{"formula": "amorphous In-Ga oxide (In:Ga = 2:1)", "case": "O atom (neighbours Ga at 1.85 Å (which has 4 O), In at 2.19 Å (5 O), In at 2.20 Å (6 O), In at 2.39 Å (6 O); 2.52 Å from the defect) at an O vacancy (charge +2; the missing O was bonded to 3 In; nearest metals In at 1.8 Å, In at 2.1 Å, In at 2.5 Å, In at 3.3 Å and Ga at 3.3 Å), 1 eV broadening, energy scale calibrated to ZnO's measured peak", "xc": "r2SCAN with half a core hole", "remark": "not checked against measurements; a learned potential made the glass; includes a lasting rearrangement of the glass", "X-ray absorption cross-section σ at O K-edge peak 1 of 4 [Mb]": 1.21, "O K-edge XAS peak cross-section (peak 2 of 4) [Mb]": 0.90, "O K-edge absorption cross section at the 3rd of 4 peaks [Mb]": 0.81, "O K-edge XAS peak cross-section (peak 4 of 4) [Mb]": 0.41}